In₂SiS₃ [P-1] was studied in HSE06+SOC, where its undoped Seebeck coefficient (best conducting, 600 K) equals -282 μV/K, its undoped Seebeck coefficient (best conducting, 900 K) equals -186 μV/K, its undoped Seebeck coefficient (second, 600 K) equals 402 μV/K, its undoped Seebeck coefficient (second, 900 K) equals 308 μV/K, its undoped Seebeck coefficient (third, 600 K) equals 228 μV/K and its undoped Seebeck coefficient (third, 900 K) equals 170 μV/K.
Ba3NF3 [P21/m] was studied in r²SCAN+SOC (remark: The undoped crystal's own electrons and holes change the coefficient by 10 μV/K or more up to 10¹⁸ per cm³ at 900 K, and the second set's often at heavier doping and lower temperature too. Those values hang on the gap, and on giving electrons and holes the same relaxation time. r2SCAN usually makes a gap too narrow. HSE06 gives these bands a gap of 2.27 eV), where its undoped Seebeck coefficient (best conducting, 900 K) equals -905 μV/K, its undoped Seebeck coefficient (second, 900 K) equals -493 μV/K and its undoped Seebeck coefficient (third, 900 K) equals -1006 μV/K.
Zr₂Pd₂AlBi [I-42d] was studied in r²SCAN+SOC (remark: The undoped crystal's own electrons and holes change the coefficient by 10 μV/K or more up to 10¹⁹ per cm³ at 600 K and up to 10²⁰ at 900 K, and the second set's often at heavier doping and lower temperature too. Those values, of which some even have their sign reversed, hang on the gap, and on giving electrons and holes the same relaxation time. HSE06 gives these bands a gap of 0.68 eV), where its undoped Seebeck coefficient (300 K) equals -428 μV/K, its undoped Seebeck coefficient (600 K) equals -252 μV/K and its undoped Seebeck coefficient (900 K) equals -207 μV/K.
Within r²SCAN+SOC, Mg₂Cd₃Se₅ [I-4m2] is found to have a undoped Seebeck coefficient (a, 900 K) of -723 μV/K and a undoped Seebeck coefficient (c, 900 K) of -908 μV/K.
Within HSE06+SOC, TaSb₂ (tantalum diantimonide) [C2/m] is found to have a undoped Seebeck coefficient (third, 300 K) of -28 μV/K, a undoped Seebeck coefficient (third, 600 K) of -41 μV/K and a undoped Seebeck coefficient (third, 900 K) of -34 μV/K.
LaAs₂ (lanthanum diarsenide) [P2₁/c] was studied in r²SCAN+SOC (remark: The undoped crystal's own electrons and holes change the coefficient by 10 μV/K or more up to 10¹⁸ per cm³ at 300 K, up to 10¹⁹ at 600 K and up to 10²⁰ at 900 K, and the second set's often at heavier doping and lower temperature too. Those values, of which some even have their sign reversed, hang on the gap, and on giving electrons and holes the same relaxation time. r2SCAN usually makes a gap too narrow. HSE06 gives these bands a gap of 0.37 eV), where its undoped Seebeck coefficient (third, 300 K) equals -301 μV/K, its undoped Seebeck coefficient (third, 600 K) equals -144 μV/K and its undoped Seebeck coefficient (third, 900 K) equals -77 μV/K.
Sr₂CaAs₂ [Ibam] was studied in HSE06+SOC, where its undoped Seebeck coefficient (900 K) equals -431 μV/K.
Within r²SCAN+SOC, SrBiGaO5 [C2/c] is found to have a undoped Seebeck coefficient (best conducting, 900 K) of -731 μV/K, a undoped Seebeck coefficient (second, 900 K) of -884 μV/K and a undoped Seebeck coefficient (third, 900 K) of -776 μV/K.